Calculated properties

Formula, Symmetry, System, Theory, Result
ordered W₀.₆Mo₀.₄Si₂, C2/m, -, PBEsol, unit-cell edge length a 12.38 Å; b-axis lattice constant 3.200 Å; lattice parameter c 10.10 Å; density 8.498 g/cm3; average nearest-neighbor distance 2.591 Å; conventional unit cell angle β 90.13 deg
ordered Mg₀.₃₇₅Zn₀.₆₂₅O, P3m1, +2% uniaxial strain along [1-100], SevenNet-0 (machine-learned potential), mean atomic volume 12.4 A^3/atom